Computed values

According to r²SCAN, Zr2CrAg [P4/nmm] has a maximum local moment m$_{max}$ of 2.63 μB, a magnetization of 0.00 T, an absolute DOS spin polarization at E$_F$ of 0.00 % and a lowest energy among non-FM spin configurations, referenced to FM of -339 meV per magnetic atom.
At the r²SCAN level, trigonal ordered Sc$_{0.8}$In$_{0.2}$N [P3m1, #156] shows a heat of formation of -1.69 eV atom⁻¹.